{"compound": "indium gallium oxide (amorphous, 1 In per 5 Ga)", "system": "O atom (bonded to 1 In and 2 Ga at 1.85 to 2.12 Å), defect-free quenched configuration #7", "method": "r2SCAN meta-GGA", "remark": "such values missed their lab check; a learned potential made the glass", "nuclear quadrupole coupling constant C_Q of ¹⁷O [MHz]": 5.67, "EFG asymmetry parameter η": 0.40}